{"compound": "α-cristobalite SiO2(101) surface with 4.9 single silanols/nm²", "system": "etch step (*O)3SiF + HCOOH(g) → (*O)2SiF(OCHO) + *OH (HCOOH breaking the Si-O back bond), 1.63 nm² cell", "method": "r2SCAN+rVV10", "remark": "not checked against measurements", "energy change on adsorption of the intact reactant (negative if bound) [eV]": -0.71, "energy of the product state with respect to the non-interacting reactants [eV]": 0.54, "energy of reaction from isolated reactants to product at the most favorable site sampled [eV]": -0.15}
{"compound": "Si(100)-2×1 with the dangling bond of every dimer atom saturated by one F", "system": "etch step (*Si)2(*SiF)CF + HF(g) → (*Si)(*SiF)CHF + *SiF (HF breaking the C-Si back bond; C in place of the reacting Si atom), 1.18 nm² cell", "method": "HSE06-D3(BJ)//r2SCAN+rVV10", "remark": "not checked against measurements", "energy change on adsorption of the intact reactant (negative if bound) [eV]": -0.30, "energy of the product state with respect to the non-interacting reactants [eV]": -0.78}
{"compound": "clean Si(001)-2×1 with its top two layers of Ge", "system": "reaction PH3(g) → PH2* + H* (dissociative adsorption) at the two atoms of one dimer (bare Ge and bare Ge), 2.36 nm² cell", "method": "HSE06-D3(BJ)//r2SCAN+rVV10", "remark": "not checked against measurements", "energy of adsorption before reaction, with negative values for bound states [eV]": -1.18, "overall reaction energy, from the separated reactants to the product [eV]": -1.60}
{"compound": "hydroxylated monoclinic HfO2(001), with 7.6 bridging OH per nm²", "system": "reaction O-H* + AlMe2(OiPr) → O-AlMe(OiPr)* + CH4 (first ligand exchange), 1.06 nm² cell", "method": "r2SCAN+rVV10", "remark": "not checked against measurements", "energy change on reactant adsorption (adsorbed minus separated) [eV]": -2.90, "ΔE from infinitely separated reactants to infinitely separated products [eV]": -2.71, "E_rxn at the preferred site among those considered (non-interacting reactants to non-interacting products) [eV]": -4.38, "ΔE_rxn from separated reactants to products still adsorbed on the surface [eV]": -2.90, "desorption energy E_des of the gaseous product [eV]": 0.19}
{"compound": "clean (110)-oriented InP surface", "system": "reaction Al(CH3)3(g) → Al(CH3)2* + CH3* (dissociative adsorption; Al(CH3)2 goes to the P atom and CH3 to the In atom) at two bonded surface atoms (bare In and bare P), 1.47 nm² cell", "method": "rev-vdW-DF2//r2SCAN+rVV10", "remark": "not checked against measurements", "energy change on reactant adsorption (adsorbed minus separated) [eV]": -1.23, "ΔE from reactants at infinite separation to product [eV]": -1.14}
{"compound": "p(2×2) buckled-dimer reconstruction of clean Ge(100)", "system": "etch step COF2(g) → COF (on 1 Ge) + F (on 1 Ge) (COF2 breaking its C-F bond), 1.28 nm² cell", "method": "RPBE//r2SCAN+rVV10", "remark": "not checked against measurements", "energy change on adsorption of the intact reactant (negative if bound) [eV]": 0.20, "energy of the product state with respect to the non-interacting reactants [eV]": -1.38}
{"compound": "clean (0001) facet of α-Al2O3", "system": "etch step CH3F(g) → CH3 (on 1 O) + F (on 1 Al) (CH3F breaking its C-F bond), 1.37 nm² cell", "method": "r2SCAN+rVV10", "remark": "not checked against measurements", "energy of adsorption before the reaction step (negative if bound) [eV]": -1.06, "reaction energy ΔE_r from the isolated reactants to the product [eV]": -1.93}
{"compound": "β-Si3N4 (0001) slab with 6.0 surface NH2 and 6.0 surface NH per square nanometer", "system": "etch step (*N)2(*NH)SiF + HF(g) → (*N)(*NH)SiF2 + *NH (HF breaking the Si-N back bond (to *N), with a neighbouring group of the surface as the proton's relay), 1.50 nm² cell", "method": "RPBE//r2SCAN+rVV10", "remark": "not checked against measurements", "energy of adsorption before the reaction step (negative if bound) [eV]": -0.40, "reaction energy ΔE_r from the isolated reactants to the product [eV]": 0.89, "energy of reaction at the most stable site found, referenced to the separated reactants [eV]": 0.13}
{"compound": "bare Si0.75Ge0.25(001)-2×1 surface, epitaxially strained to silicon (−1.0%)", "system": "reaction GeH4(g) → GeH3* + H* (dissociative adsorption) at the two atoms of one dimer (bare Ge and bare Ge), 2.36 nm² cell", "method": "RPBE//r2SCAN+rVV10", "remark": "not checked against measurements; one random arrangement of the alloy", "energy of adsorption before reaction, with negative values for bound states [eV]": 0.13, "overall reaction energy, from the separated reactants to the product [eV]": -1.01}
{"compound": "bare Mo(110) facet", "system": "reaction NH3 → NH2* + H* (dissociative adsorption), 1.12 nm² cell", "method": "r2SCAN+rVV10", "remark": "not checked against measurements", "energy of adsorption before reaction, with negative values for bound states [eV]": -1.22, "overall reaction energy, from the separated reactants to the product [eV]": -2.04, "reaction energy for the lowest-energy site found, from separated reactants to product [eV]": -2.13}
{"compound": "InF3(01-12) facet", "system": "ligand transfer F* + Hacac → acac* + HF, which hands acac to a top In atom (originally bonded to 6 F), 1.17 nm² cell", "method": "rev-vdW-DF2//r2SCAN+rVV10", "remark": "not checked against measurements", "energy of adsorption before the reaction step (negative if bound) [eV]": -0.93, "reaction energy to the adsorbed products, referenced to the separated reactants, excluding desorption [eV]": -0.59, "energy change of reaction at infinite separation of reactants and products, using the lowest-energy form of the surface found [eV]": -0.32}
{"compound": "Si(001)-(2×1)-Cl surface, one P atom located just below the surface reaction site", "system": "reaction H2(g) + Cl* → H* + HCl(g) (exchange with a surface group; the two bonds swap partners) at a surface Si atom, 2.36 nm² cell", "method": "HSE06-D3(BJ)//r2SCAN+rVV10", "remark": "not checked against measurements; its electronic state is in doubt", "energy of adsorption before reaction, with negative values for bound states [eV]": -0.05, "reaction energy after desorption of the gaseous product, relative to the separated reactants [eV]": 0.76, "reaction energy to the adsorbed product state, referenced to the separated reactants, before desorption [eV]": 0.56, "E_des of the gaseous product [eV]": 0.20}
{"compound": "otherwise hydrogen-covered 4H-SiC(0001)", "system": "reaction C2H4(g) → C2H4* (addition to dangling bonds; one C atom bonds to the bare site) at a bare Si atom, a neighbouring Si bears H, 0.98 nm² cell", "method": "ωB97M-V//r2SCAN+rVV10 with a CCSD(T) cluster correction", "remark": "not checked against measurements", "energy of adsorption before reaction, with negative values for bound states [eV]": -0.21, "overall reaction energy, from the separated reactants to the product [eV]": -0.98}